Calculated properties

compound & symmetry & theory & result \\
\hline
Ga₂Ir₂Sr & Fddd, orthorhombic & DFT-r2SCAN & shortest Ir–Ga bond length 2.42 Å; shortest Sr–Ir bond length 3.30 Å \\
AlBaSiF & P4/nmm, tetragonal & DFT-r2SCAN & shortest Al–Si bond length 2.57 Å; shortest Ba–F bond length 2.63 Å \\
NiB₁₂H₁₂ & C2/c, monoclinic & r²SCAN+rVV10 & shortest B–H bond length 1.18 Å; shortest Ni–H bond length 1.91 Å \\
C₆H₆BClO₂ & P2₁/c, monoclinic & r²SCAN+rVV10 & shortest H–O bond length 0.98 Å; shortest C–H bond length 1.08 Å; shortest B–O bond length 1.37 Å; nearest-neighbour C–C distance 1.39 Å; shortest C–Cl bond length 1.73 Å \\